HSE06 gives LaPt2Zn4 (P42/mnm) a density of states within about 0.4 eV of the Fermi energy of 0.333 states/eV per atom.
r2SCAN gives the (100) surface of RbAuS2 (Cmcm) (5.7 Å film) an IP of 4.15 eV.
MACE-MPA-0 (machine-learned potential) gives ScTiCo₄Ga₆ (Amm2) a V/N of 14.3 Å³/atom.
HSE06 gives a neutral vacant Te site in USbTe (P4/nmm) (24-atom cell) a density of states within about 0.4 eV of the Fermi energy of 0.364 states/eV per atom, a spin polarization around the Fermi energy of 48.76 %, a M_tot per cell of 23.48 Bohr magnetons and a highest spin magnetic moment among all atomic sites of 2.698 Bohr magnetons.
revTPSS gives Cs₄Ca₂Cl₄I₃Br (Amm2) (remark: doubtful: it includes the strain energy of another functional's geometry) a formation enthalpy of -2.09 eV atom⁻¹.
HSE06 predicts that the (100) Y₃Cu₂ surface (Cmmm) (8.9 Å film) has a computed VBM–CBM gap of 0.00 eV.
PBEsol gives a substitutional vanadium impurity at the W site in ζ-Fe2N-type W₂C (1 in 16) a density of states within about 0.4 eV of the Fermi energy of 0.480 states/eV per atom.
r2SCAN+D3(BJ) predicts that the (100) InBi surface (P4/nmm) (12.2 Å film) has an E_vac − EF of 4.11 eV.